DFT results

monoclinic ZrO₂, chlorine substituting for oxygen paired with niobium substituting for zirconium, charge -1, spin 1/2, on the O site with 3 Zr at a mean 2.09 Å, about C1 symmetry, nucleus: Zr with 7 O at 2.11 to 2.31 Å, 3.02 Å from the atom with the most spin; DD-PBE0 on HSE06 geometries (remark: not checked against measurements); quadrupole coupling eQVzz/h of ⁹¹Zr -11.0 MHz